First-principles data

At the ωB97X-D3(BJ) level, the transition state of the gas-phase reaction MoH2Cp2 + cyclo[OSiH2OSiH2OSiH2OSiH2] → MoH(OSiH2OSiH2OSiH2OSiH3)Cp2 (singlet path; second reactant: a molecular model of a siloxane ring of four Si; surface modeled: silica) shows a Si-H distance (forming bond) of 1.56 Å and a Si-H Mayer bond order (forming bond) of 0.71.
According to rev-vdW-DF2, cyclo[C(CH2CH3)CH2CH2CH2CHCH] adsorbed on Ru(10-11) has a shortest bond from adsorbate C to surface Ru of 2.16 Å, a shortest bond from adsorbate H to surface Ru of 1.90 Å, a longest C-C bond length within the adsorbate of 1.54 Å and a longest C-H bond length within the adsorbate of 1.18 Å.